Calculations on La₂PtO₄ (I4/mmm, no. 139) with DFT (r2SCAN) yield an E_f of -2.5 eV per atom.
Calculations on CdIrLi₂ (I4/mmm, no. 139) with PET-OMat-S (machine-learned potential) yield an E_f of -0.1 eV per atom.
Calculations on TiCu₂Al₅ (I4/mmm, no. 139) with MACE-MPA-0 (machine-learned potential) yield an E_f of -0.3 eV per atom.
Calculations on Rb₂TeCl₄I₂ (I4/m, no. 87) with hybrid DFT (HSE06) yield an E_f of -1.2 eV per atom.
With RPA@r²SCAN, we obtain for AlInN₂ (P2₁/m, no. 11) an E_f of 0.2 eV per atom.
Calculations on Mn₂CoNi (Cmmm, no. 65) with OFR2 (remark: doubtful: it includes the strain energy of another functional's geometry) yield an E_f of 0.0 eV per atom.
With DFT (r2SCAN), we obtain for RbNa₅As₂ (Immm, no. 71) an E_f of -0.5 eV per atom.
With PET-OMat-S (machine-learned potential), we obtain for K₂NbBr₄I₂ (I4/mmm, no. 139) an E_f of -1.3 eV per atom.
Calculations on FePb₂C₆As₆ (P3̄1m, no. 162) with mBEEF (remark: doubtful: it includes the strain energy of another functional's geometry) yield an E_f of 1.2 eV per atom.
Calculations on CaLaCd (I4mm, no. 107) with DFT (PBEsol) yield an E_f of -0.2 eV per atom.
With DFT (r2SCAN), we obtain for NbPd2Au (R-3m) an E_f of -0.2 eV per atom.
Calculations on Li₃ClI₂ (Imm2, no. 44) with DFT (PBEsol) yield an E_f of -1.5 eV per atom.
Calculations on In₃S₄ (Fd3̄m, no. 227) with hybrid DFT (HSE06) yield an E_f of -0.6 eV per atom.
Calculations on SnCd₄S₃Se₂ (R3m, no. 160) with PET-OMAD-S (machine-learned potential) yield an E_f of -0.5 eV per atom.
With DFT (r2SCAN), we obtain for MgHg₅SeTe₅ (P3m1, no. 156) an E_f of -0.4 eV per atom.
With DFT (PBEsol), we obtain for NaInAs (P-1) an E_f of -0.3 eV per atom.
With hybrid DFT (HSE06), we obtain for SrPbTeO₆ (P312, no. 149) an E_f of -1.5 eV per atom.
With PET-OMAD-S (machine-learned potential), we obtain for YScTl₂S₄ (P2/m, no. 10) an E_f of -1.5 eV per atom.
Calculations on Na₆Si₂O₇ (P2/c, no. 13) with DFT (r2SCAN) yield an E_f of -2.4 eV per atom. In the lab, Na6Si2O7 (phase not stated) shows a formation enthalpy of -3632 kJ/mol (298 K).
Calculations on Zn₂Ni₁₂CuAg (Cmmm, no. 65) with SevenNet-0 (machine-learned potential) yield an E_f of 0.0 eV per atom.
With r²SCAN+D3(BJ), we obtain for HfTaSnS₆ (Cm, no. 8) (remark: doubtful: it includes the strain energy of another functional's geometry) an E_f of -1.2 eV per atom.
Calculations on MgZnC (P4222) with vdW-DF3-opt1 yield an E_f of 0.4 eV per atom.
With hybrid DFT (HSE06), we obtain for Na₄HF₃ (Pm3̄m, no. 221) an E_f of -2.2 eV per atom.
Calculations on BeTiIrGa (F4̄3m, no. 216) with DFT (PBEsol) yield an E_f of -0.5 eV per atom.